At the r2SCAN level, Bi₄(BO₃)₄(O₂) (P1̄, #2) shows an electron band mass of 1.50 m0.